optB88-vdW//rev-vdW-DF2 gives the reaction Ru(C6H6)(chd)* → Ru(cyclo[CH2CHCHCHCHCH])(C6H6)* + H* on Ru(0001) precovered with 7.5 H per nm² (1.59 nm² cell, chd: 1,3-cyclohexadiene) (remark: the same calculation in rev-vdW-DF2 missed its lab check on clean surfaces' barriers; any barrier to entering the layer is left out) a transition-state energy relative to the gas-phase reactant of -0.40 eV.